First-principles data

Ba4Cu3SnO9 in Pm-3n / DFT (r2SCAN) / B/G 2.10 / compressional wave velocity 5.54 km/s / shear sound velocity 2.99 km/s / average speed of sound 3.34 km/s / θD 403 K / κ_min 1.1 W/m·K
F5NaRu in C2/c / DFT (r2SCAN) / shortest Ru–F distance 1.86 Å / shortest Na–F distance 2.26 Å
Al4Hf3Pt2 in C2/m / DFT (r2SCAN) / L* value 76 / redness (a*) -1 / b* coordinate in CIELAB colour space 3 / CIE 1976 a,b chroma 3
K3Sr2Cl7 in I4/mmm / r2SCAN+rVV10 / in-plane (ab) electron effective mass 0.48 m_e / electron effective mass along the c axis 0.58 m_e
S6TiTl2U2 in C2/m / r2SCAN+rVV10 / E_form -1.38 eV per atom
Y2ScRh4Ge3 in P-4m2 / DFT (r2SCAN) / mean net atomic charge of Y from Bader analysis 1.77 e / mean net atomic charge of Sc from Bader analysis 1.49 e / mean net atomic charge of Rh from Bader analysis -1.08 e / mean net atomic charge of Ge from Bader analysis -0.24 e
BaSi6 in Cmcm / DFT (r2SCAN) / imaginary part of the interband dielectric function at 0.5 eV 31 / imaginary part of the interband dielectric function at 0.75 eV 23 / imaginary part of the interband dielectric function at 1 eV 13 / imaginary part of the interband dielectric function at 1.25 eV 8.2 / imaginary part of the interband dielectric function at 1.5 eV 8.6 / imaginary part of the interband dielectric function at 2 eV 9.9
Rh12V6Zn in R-3 / DFT (r2SCAN) / V/N 13.6 Å³/atom